Simulation summary

rev-vdW-DF2//r2SCAN+rVV10 gives the reaction Ru(tmm)(CO)3 → C7H5O3Ru* + H* (by C-H scission; Ru(tmm)(CO)3 = tricarbonyl(trimethylenemethane)ruthenium) at a full inhibitor layer of diethyl disulfide (bound by Et2S2 → 2 C2H5S*; 2.5 per nm²) on bare Ru(0001) (1.57 nm² cell) (remark: not checked against measurements; an unconfirmed saddle; the inhibitors move aside, over an unknown barrier) a transition-state energy relative to the separated reactants of 0.78 eV, an energy barrier with respect to the adsorbed state of 1.14 eV and a shift of the transition-state energy by the inhibitor, inhibited less uninhibited surface, each at its best site of 3.82 eV.
transition-state theory on rev-vdW-DF2//r2SCAN+rVV10 gives the reaction O-H* + Ru(tmm)(CO)3 → O-Ru(CO)3(tmm·H)* (Ru(tmm)(CO)3 = tricarbonyl(trimethylenemethane)ruthenium) at a full inhibitor layer of 3-hexyne (bound by hexyne + H* → C6H11*; 3.1 per nm²), less one molecule per cell, on TiN(111) surface with a full O monolayer at bulk-continuation N sites, one in three O present as O-H (1.62 nm² cell, gas at 10 Pa) (remark: not checked against measurements; from a constrained structure, not a true saddle; with estimated vibrations) a lg(k/s⁻¹) for the reaction starting from the adsorbed state, 250 °C of -18.2.
optB88-vdW//r2SCAN+rVV10 gives dimethylbis(methylcyclopentadienyl)hafnium adsorbed on a full inhibitor layer of butanethiol (bound by BuSH → C4H9S* + ½ H2; 6.1 per nm²) on Cu(111) (clean surface) (1.48 nm² cell) (remark: not checked against measurements) a non-dissociative adsorption energy (negative if bound) of -0.68 eV.
rev-vdW-DF2//r2SCAN+rVV10 predicts that an inhibitor layer of aniline (bound by aniline + OH* → C6H6N* + H2O) on hydroxylated m-HfO2(-111) (2.3 terminal OH/nm², 2.3 bridging OH/nm²) (1.31 nm² cell) (remark: r2SCAN+rVV10 missed its lab check on layers' densities and losses; the full layer is unfavourable at 200 °C and 100 Pa) has a full-layer coverage, until sites run out or further molecules gain over 0.5 eV less than the first of 4.6 molecules per nm².
transition-state theory on rev-vdW-DF2//r2SCAN+rVV10 gives the reaction O-H* + Hf(MeCp)2Me(OMe) → O-Hf(MeCp)2(OMe)* + CH4 (Hf(MeCp)2Me(OMe) = methoxo(methyl)bis(methylcyclopentadienyl)hafnium) on α-cristobalite SiO2(101) with 4.9 single silanols per nm² (1.63 nm² cell, gas at 10 Pa) (remark: this method missed its lab check on sticking probabilities; an upper limit; with estimated vibrations) a log₁₀ of the net reaction rate per surface site (s⁻¹) at 150 °C, side reactions ignored of -4.0, a log₁₀ of the net reaction rate per surface site (s⁻¹) at 250 °C, side reactions ignored of -4.2, a log₁₀ of the net reaction rate per surface site (s⁻¹) at 350 °C, side reactions ignored of -4.3 and a log₁₀ of the net reaction rate per surface site (s⁻¹) at 450 °C, side reactions ignored of -4.4.
rev-vdW-DF2//r2SCAN+rVV10 gives SiH3(NSi2H6) adsorbed on a full inhibitor layer of aniline (bound by aniline → C6H6N* + ½ H2; 2.7 per nm²) on W(110) (clean surface) (1.48 nm² cell) (remark: not checked against measurements; it binds more strongly between the inhibitors) a non-dissociative adsorption energy (negative if bound) of -0.61 eV.